Computed values

crystal & system & theory & remark & decimal logarithm of the per-second rate of the lowest-barrier step from two metal-bonded H to one metal-bonded H plus a hydroxyl group at 100 °C, charge 0 & decimal logarithm of the per-second rate of the lowest-barrier step from two metal-bonded H to one metal-bonded H plus a hydroxyl group at 250 °C, charge 0 & decimal logarithm of the per-second rate of the lowest-barrier step from two metal-bonded H to one metal-bonded H plus a hydroxyl group at 400 °C, charge 0 \\
\hline
an O vacancy holding two H in amorphous In-Ga-Zn oxide (In:Ga:Zn = 1:1:4) & mean over sites & r²SCAN + transition-state theory & a learned potential made the glass; not checked against measurements & -6.3 & -0.9 & 2.2 \\